Simulation summary

- GaAlAg2STe3 in P1, no. 1: HSE06 hybrid DFT V/N 28.2 Å³ per atom
- Zn3Hg4Te7 in R3m, no. 160, ordered R3m structure with 29% unlike-atom pairs: DFT (PBEsol) V/N 31.7 Å³ per atom
- ScIrFeB2 in I-4m2: DFT-LDA (remark: doubtful) V/N 10.8 Å³ per atom
- In3P2Sb in I4/mmm, no. 139, at 3 GPa: r2SCAN-L V/N 22.7 Å³ per atom
- Ba2ZrGeO6 in P4/mmm: DFT-LDA V/N 12.9 Å³ per atom
- Ag4SrSb4 in I4/m, no. 87: DFT (PBEsol) V/N 27.5 Å³ per atom
- CaBi2O6 in P-31m, +1% biaxial strain in the (10-10) plane: DFT (PBEsol) V/N 14.9 Å³ per atom
- GaFe2La in P63/mmc, no. 194, ferromagnetic (11-20) planes stacked antiferromagnetically: r2SCAN meta-GGA V/N 20.3 Å³ per atom